Calculated properties

Calculations on rhombohedral TaHf2Se6 (space group R-3) (under biaxial strain of +1.6% in the (0001) plane) with HSE06+D3(BJ) yield a calculated E_gap of 0.00 eV.